First-principles data

A neutral Se antisite on the Te site (Se_Te) (next to 1 Cd and 3 Hg) in ordered Cd₀.₄Hg₀.₆Se₀.₄Te₀.₆ in Cm (calculated in a cell of 30 atoms) was studied in r2SCAN, where its average nearest-neighbor outward relaxation at the defect site equals -0.125 Å and its largest displacement magnitude among host-lattice atoms equals 0.181 Å.